Cu/AlGaN₂(000-1) interface
functional: r2SCAN
areal energy density of the interface: 2.35 J/m^2